Calculated properties

r²SCAN on r²SCAN+rVV10 geometries run on clean Cu(111), intact adsorbed RuCpEt(CO)2, at a coverage of 1.14/nm² finished: work function with the adsorbate = 3.55 eV
r²SCAN on r²SCAN+rVV10 geometries run on clean Ag(111), adsorbed product of the step MoCl5 → MoCl4* + Cl*, at a coverage of 0.87/nm² (remark: may be in another magnetic state; the product may have lower forms) finished: work function with the adsorbate = 5.18 eV
r²SCAN on r²SCAN+rVV10 geometries run on clean (001) face of TiSi2 in the C54 structure, intact adsorbed PCl3, at a coverage of 0.64/nm² (remark: the thin slab distorts; the surface is metastable, as it has a lower form; at best metastable, as a reacted form is lower) finished: work function with the adsorbate = 4.13 eV
r²SCAN on r²SCAN+rVV10 geometries run on Mo(110)-(2×1)-O (θ = 1/2, 3-fold hollow sites), reacted Ti(OiPr)4 (split into C9H21O3Ti (on Mo and O) and C3H7O (on Mo)), at a coverage of 0.55/nm² (remark: other products may be lower) finished: work function with the adsorbate = 4.04 eV
r²SCAN on r²SCAN+rVV10 geometries run on TaN(100) (cubic, clean, distorted), reacted GeCl4 (split into Cl2Ge (on Ta) and 2 × Cl (on Ta)), at a coverage of 0.65/nm² (remark: the thin slab distorts; the surface is metastable, as it has a lower form; other products may be lower) finished: work function with the adsorbate = 4.50 eV
r²SCAN on r²SCAN+rVV10 geometries run on bare TiN(100), intact adsorbed WCl5, coverage 0.86 per nm² finished: work function with the adsorbate = 4.89 eV
r²SCAN on r²SCAN+rVV10 geometries run on clean Co(0001), intact adsorbed 1,2,4-triazole, at a coverage of 1.19/nm² finished: work function with the adsorbate = 3.91 eV
r²SCAN on r²SCAN+rVV10 geometries run on clean Rh(111), intact adsorbed GaEt3, at a coverage of 1.01/nm² (remark: at best metastable, as a reacted form is lower) finished: work function with the adsorbate = 3.93 eV
r²SCAN on r²SCAN+rVV10 geometries run on bare (010) surface of NiSi (space group Pnma, b < a and b < c), intact adsorbed GeCl4, at a coverage of 0.89/nm² (remark: the thin slab distorts; the surface is metastable, as it has a lower form; partly dissociated, with a bond stretched by over 18%; at best metastable, as a reacted form is lower) finished: work function with the adsorbate = 5.26 eV
r²SCAN on r²SCAN+rVV10 geometries run on clean Ru(0001), intact adsorbed W(NtBu)2(NMe2)2, at a coverage of 0.63/nm² (remark: partly dissociated, with a bond stretched by over 18%; at best metastable, as a reacted form is lower) finished: work function with the adsorbate = 3.44 eV
r²SCAN on r²SCAN+rVV10 geometries run on clean Al(111), adsorbed product of the step SiHMe3 → SiMe3* + H*, at a coverage of 0.91/nm² (remark: the product may have lower forms) finished: work function with the adsorbate = 3.96 eV
r²SCAN on r²SCAN+rVV10 geometries run on clean W(110), adsorbed product of the step SiCl4 → SiCl3* + Cl*, at a coverage of 0.88/nm² (remark: the product may have lower forms) finished: work function with the adsorbate = 4.87 eV
r²SCAN on r²SCAN+rVV10 geometries run on bare Ir(111), intact adsorbed InCl3, coverage 0.98 per nm² (remark: at best metastable, as a reacted form is lower) finished: work function with the adsorbate = 6.07 eV
r²SCAN on r²SCAN+rVV10 geometries run on clean Pt(111), adsorbed atomic H, at a coverage of 0.94/nm² finished: work function with the adsorbate = 5.76 eV